Simulation summary

formula  system  method  remark  change in standard Gibbs free energy at 25 °C [kJ mol⁻¹]
aqueous conversion of [CrO3(H3PO4)] (tetrahedral, singlet, ligand bound by 1 phosphoryl O, protonated at phosphoryl O ×3) to [CrO2(H2PO4)(OH)] (tetrahedral, singlet, ligand bound by 1 phosphoryl O, protonated at phosphoryl O ×2)  balanced by liquid water; ligand, in any protonation state: phosphate  PBE0-D3(BJ)/SMD//B3LYP-D4 with no outer waters  not checked against measurements  7.3
the aqueous conversion of [Fe(C2O4)2(H2O)2]²⁻ (octahedral, quintet, ligand bound by 4 carboxyl O) to [Fe(C2O4)2(H2O)3]²⁻ (octahedral, quintet, ligand bound by 3 carboxyl O)  balanced by liquid water; ligand, in any protonation state: oxalate  r2SCAN-D4/SMD//B3LYP-D4 with no outer waters  not checked against measurements  26.5
aqueous conversion of [Hf(C2H2O3)(H2O)6]²⁺ (dodecahedral, singlet, ligand bound by 1 alcohol O and 1 carboxyl O) to [Hf(C2H3O3)(OH)(H2O)5]²⁺ (dodecahedral, singlet, ligand bound by 1 alcohol OH and 1 carboxyl O, protonated at coordinated alcohol O)  balanced by liquid water; ligand, in any protonation state: glycolate  ωB97M-V/SMD//B3LYP-D4 with 12 explicit outer waters and a learned potential's vibrations  not checked against measurements; unsure by about 10 kJ/mol  5.0
the aqueous conversion of [MoO2(C7H4O3)(OH)(H2O)]⁻ (distorted octahedral, singlet, ligand bound by 1 carboxyl O and 1 phenolic O) to [MoO2(C7H4O3)(OH)]⁻ (trigonal bipyramidal, singlet, ligand bound by 1 carboxyl O and 1 phenolic O)  balanced by liquid water; ligand, in any protonation state: salicylate  r2SCAN-D4/SMD//B3LYP-D4 with no outer waters  not checked against measurements  -0.9
aqueous conversion of [Bi(SO4)2(H2O)6]⁻ (distorted dodecahedral, singlet, ligand bound by 2 sulfuryl O) to [Bi(SO4)2(H2O)4]⁻ (pentagonal bipyramidal, singlet, ligand bound by 3 sulfuryl O)  balanced by liquid water; ligand, in any protonation state: sulfate  PBE0-D3(BJ)/SMD//B3LYP-D4 with no outer waters  not checked against measurements  4.7
the aqueous conversion of [Cu(C5HF6O2)(H2O)4]⁺ (octahedral, doublet, ligand bound by 2 carbonyl O) to [Cu(C5HF6O2)(H2O)2]⁺ (square planar, doublet, ligand bound by 2 carbonyl O)  balanced by liquid water; ligand, in any protonation state: hexafluoroacetylacetonate  PBE0-D3(BJ)/SMD//B3LYP-D4 with no outer waters  not checked against measurements  10.4
aqueous conversion of [Hf(C6H4NO2)(OH)(H2O)5]²⁺ (dodecahedral, singlet, ligand bound by 1 carboxyl O and 1 ring N) to [Hf(C6H4NO2)(OH)(H2O)4]²⁺ (pentagonal bipyramidal, singlet, ligand bound by 1 carboxyl O and 1 ring N)  balanced by liquid water; ligand, in any protonation state: picolinate  ωB97M-V/SMD//B3LYP-D4 with no outer waters  not checked against measurements  -1.6
aqueous conversion of [Ti(C2O4)2(H2O)3] (pentagonal bipyramidal, singlet, ligand bound by 4 carboxyl O) to [TiO(C2HO4)2(H2O)2] (pentagonal bipyramidal, singlet, ligand bound by 4 carboxyl O, protonated at carboxyl O ×2)  balanced by liquid water; ligand, in any protonation state: oxalate  PBE0-D3(BJ)/SMD//B3LYP-D4 with no outer waters  not checked against measurements  15.0
aqueous conversion of [Hg(C2O4)2(H2O)2]²⁻ (distorted square pyramidal, singlet, ligand bound by 3 carboxyl O) to [Hg(C2O4)2(H2O)]²⁻ (square pyramidal, singlet, ligand bound by 4 carboxyl O)  balanced by liquid water; ligand, in any protonation state: oxalate  r2SCAN-D4/SMD//B3LYP-D4 with no outer waters  not checked against measurements  -8.9
aqueous conversion of [VO(NH2OH)(H2O)4]²⁺ (distorted octahedral, doublet, ligand bound by 1 O on N, protonated at amine N) to [VO(NH2OH)(H2O)3]²⁺ (trigonal bipyramidal, doublet, ligand bound by 1 O on N, protonated at amine N)  balanced by liquid water; ligand, in any protonation state: hydroxylamine  LC-ωPBE-D3(BJ)/SMD//B3LYP-D4 with no outer waters  not checked against measurements  7.9
aqueous conversion of [Sr(C2H7O7P2)(H2O)7]⁺ (capped square antiprismatic, singlet, ligand bound by 2 phosphoryl O, protonated at alcohol O and phosphoryl O ×3) to [Sr(C2H7O7P2)(H2O)6]⁺ (dodecahedral, singlet, ligand bound by 1 alcohol OH and 1 phosphoryl O, protonated at coordinated alcohol O and phosphoryl O ×3)  balanced by liquid water; ligand, in any protonation state: 1-hydroxyethane-1,1-diphosphonate  r2SCAN-D4/SMD//B3LYP-D4 with no outer waters  not checked against measurements  -13.8
aqueous conversion of [Sc(HSO4)(H2O)6]²⁺ (capped octahedral, singlet, ligand bound by 1 sulfuryl O, protonated at sulfuryl O) to [Sc(HSO4)(H2O)5]²⁺ (pentagonal bipyramidal, singlet, ligand bound by 2 sulfuryl O, protonated at sulfuryl O)  balanced by liquid water; ligand, in any protonation state: sulfate  LC-ωPBE-D3(BJ)/SMD//B3LYP-D4 with no outer waters  not checked against measurements  1.5
aqueous conversion of [Mo(C2H4NO2)(H2O)4]²⁺ (octahedral, quartet, ligand bound by 1 amine N and 1 carboxyl O) to [Mo(C2H5NO2)(OH)(H2O)4]²⁺ (octahedral, quartet, ligand bound by 1 carboxyl O, protonated at amine N)  balanced by liquid water; ligand, in any protonation state: glycinate  LC-ωPBE-D3(BJ)/SMD//B3LYP-D4 with no outer waters  not checked against measurements  21.0
aqueous conversion of [Co(C3H4N2)2(OH)(H2O)3]⁺ (octahedral, quartet, ligand bound by 2 ring N, protonated at ring N ×2) to [Co(C3H3N2)(C3H4N2)(H2O)4]⁺ (octahedral, quartet, ligand bound by 2 ring N, protonated at ring N)  balanced by liquid water; ligand, in any protonation state: pyrazole  LC-ωPBE-D3(BJ)/SMD//B3LYP-D4 with no outer waters  not checked against measurements  0.8
aqueous conversion of [Co(C7H6N2)(OH)(H2O)3]⁺ (trigonal bipyramidal, quartet, ligand bound by 1 ring N, protonated at ring N) to [Co(C7H6N2)(OH)(H2O)2]⁺ (tetrahedral, quartet, ligand bound by 1 ring N, protonated at ring N)  balanced by liquid water; ligand, in any protonation state: benzimidazole  LC-ωPBE-D3(BJ)/SMD//B3LYP-D4 with no outer waters  not checked against measurements  -4.3
aqueous conversion of [Mg(C6H6O7)(H2O)3] (octahedral, singlet, ligand bound by 1 alcohol OH and 2 carboxyl O, protonated at carboxyl O and coordinated alcohol O) to [Mg(C6H6O7)(H2O)5] (octahedral, singlet, ligand bound by 1 carboxyl O, protonated at alcohol O and carboxyl O)  balanced by liquid water; ligand, in any protonation state: citrate  LC-ωPBE-D3(BJ)/SMD//B3LYP-D4 with no outer waters  not checked against measurements  41.7
aqueous conversion of [RuO2(C4H4O6)(H2O)] (trigonal bipyramidal, triplet, ligand bound by 1 alcohol O and 1 carboxyl O, protonated at alcohol O and carboxyl O) to [RuO(C4H4O6)(OH)2] (square pyramidal, singlet, ligand bound by 2 alcohol O, protonated at carboxyl O ×2)  balanced by liquid water; ligand, in any protonation state: L-tartrate  ωB97M-V/SMD//B3LYP-D4 with no outer waters  not checked against measurements  -15.4
aqueous conversion of [Ce(C3H3O4)(H2O)7]³⁺ (tricapped trigonal prismatic, singlet, ligand bound by 2 carboxyl O, protonated at carboxyl O) to [Ce(C3H4O4)(OH)(H2O)6]³⁺ (square antiprismatic, singlet, ligand bound by 1 carboxyl O, protonated at carboxyl O ×2)  balanced by liquid water; ligand, in any protonation state: malonate  ωB97M-V/SMD//B3LYP-D4 with no outer waters  not checked against measurements  4.1
aqueous conversion of [Ru(C2H3O2)(OH)3(H2O)2] (octahedral, triplet, ligand bound by 1 carboxyl O) to [Ru(C2H3O2)(OH)3(H2O)] (trigonal bipyramidal, singlet, ligand bound by 1 carboxyl O)  balanced by liquid water; ligand, in any protonation state: acetate  r2SCAN-D4/SMD//B3LYP-D4 with no outer waters  not checked against measurements  5.6
aqueous conversion of [Sc(C3H2O4)(OH)(H2O)4] (pentagonal bipyramidal, singlet, ligand bound by 2 carboxyl O) to [Sc(C3H2O4)(OH)(H2O)3] (octahedral, singlet, ligand bound by 2 carboxyl O)  balanced by liquid water; ligand, in any protonation state: malonate  PBE0-D3(BJ)/SMD//B3LYP-D4 with no outer waters  not checked against measurements  -15.3
aqueous conversion of [HgBr(H2O)4]⁺ (distorted square pyramidal, singlet) to [HgBr(H2O)3]⁺ (tetrahedral, singlet)  any H2O consumed or released counted as liquid water  r2SCAN-D4/SMD//B3LYP-D4 with no outer waters  not checked against measurements  5.2
aqueous conversion of [Sr(C3H2O4)(H2O)7] (square antiprismatic, singlet, ligand bound by 1 carboxyl O) to [Sr(C3H2O4)(H2O)6] (square antiprismatic, singlet, ligand bound by 2 carboxyl O)  balanced by liquid water; ligand, in any protonation state: malonate  PBE0-D3(BJ)/SMD//B3LYP-D4 with no outer waters  not checked against measurements  2.2
the aqueous conversion of [Zr(H3SiO4)2(H2O)6]²⁺ (dodecahedral, singlet, ligand bound by 2 O, protonated at O ×6) to [Zr(H3SiO4)2(H2O)4]²⁺ (octahedral, singlet, ligand bound by 2 O, protonated at O ×6)  balanced by liquid water; ligand, in any protonation state: silicate  ωB97M-V/SMD//B3LYP-D4 with no outer waters  not checked against measurements  1.1
aqueous conversion of [Ag(C2O4)(OH)]²⁻ (linear, singlet, ligand bound by 1 carboxyl O) to [Ag(C2O4)(OH)]²⁻ (T-shaped, singlet, ligand bound by 2 carboxyl O)  ligand, in any protonation state: oxalate  ωB97M-V/SMD//B3LYP-D4 with no outer waters  not checked against measurements  2.7
aqueous conversion of [Ce(C2H3O2)2(H2O)6]²⁺ (bicapped square antiprismatic, singlet, ligand bound by 4 carboxyl O) to [Ce(C2H3O2)2(H2O)6]²⁺ (dodecahedral, singlet, ligand bound by 2 carboxyl O)  ligand, in any protonation state: acetate  PBE0-D3(BJ)/SMD//B3LYP-D4 with no outer waters  not checked against measurements  -9.9
aqueous conversion of [Cd(C2H7NO)(OH)(H2O)4]⁺ (octahedral, singlet, ligand bound by 1 amine N, protonated at alcohol O) to [Cd(C2H7NO)(OH)(H2O)]⁺ (tetrahedral, singlet, ligand bound by 1 alcohol OH and 1 amine N, protonated at coordinated alcohol O)  balanced by liquid water; ligand, in any protonation state: ethanolamine  r2SCAN-D4/SMD//B3LYP-D4 with no outer waters  not checked against measurements  3.3
aqueous conversion of [In(C2HO4)(H2O)5]²⁺ (octahedral, singlet, ligand bound by 1 carboxyl O, protonated at carboxyl O) to [In(C2HO4)(H2O)4]²⁺ (octahedral, singlet, ligand bound by 2 carboxyl O, protonated at carboxyl O)  balanced by liquid water; ligand, in any protonation state: oxalate  ωB97M-V/SMD//B3LYP-D4 with 12 explicit outer waters and a learned potential's vibrations  not checked against measurements; unsure by about 10 kJ/mol  19.0
aqueous conversion of [Sb(O2)(OH)5]²⁻ (octahedral, singlet, ligand bound by 1 O) to [SbO(HO2)(OH)4]²⁻ (octahedral, singlet, ligand bound by 1 O, protonated at O)  balanced by liquid water; ligand, in any protonation state: peroxide  ωB97M-V/SMD//B3LYP-D4 with no outer waters  not checked against measurements  -0.7
the aqueous conversion of [Ge(C4H5O5)(OH)3] (tetrahedral, singlet, ligand bound by 1 alcohol O, protonated at carboxyl O ×2) to [Ge(C4H4O5)(OH)2(H2O)2] (octahedral, singlet, ligand bound by 1 alcohol O and 1 carboxyl O, protonated at carboxyl O)  balanced by liquid water; ligand, in any protonation state: L-malate  r2SCAN-D4/SMD//B3LYP-D4 with no outer waters  not checked against measurements  12.5
aqueous conversion of [Sn(NH3)(OH)(H2O)2]⁺ (distorted seesaw, singlet) to [Sn(NH3)(OH)(H2O)]⁺ (trigonal pyramidal, singlet)  any H2O consumed or released counted as liquid water  r2SCAN-D4/SMD//B3LYP-D4 with no outer waters  not checked against measurements  7.6
aqueous conversion of [TiO(C6H5NO2)(H2O)4]²⁺ (distorted octahedral, singlet, ligand bound by 1 carboxyl O, protonated at ring N) to [Ti(C6H5NO2)(OH)2(H2O)3]²⁺ (octahedral, singlet, ligand bound by 1 carboxyl O, protonated at ring N)  balanced by liquid water; ligand, in any protonation state: picolinate  LC-ωPBE-D3(BJ)/SMD//B3LYP-D4 with no outer waters  not checked against measurements  8.2
aqueous conversion of [Co(NH2OH)3(H2O)3]²⁺ (octahedral, quartet, ligand bound by 1 O on N and 2 amine N, protonated at O on N ×2 and amine N) to [Co(NH2OH)3(H2O)3]²⁺ (octahedral, quartet, ligand bound by 2 O on N and 1 amine N, protonated at O on N and amine N ×2)  ligand, in any protonation state: hydroxylamine  PBE0-D3(BJ)/SMD//B3LYP-D4 with no outer waters  not checked against measurements  6.0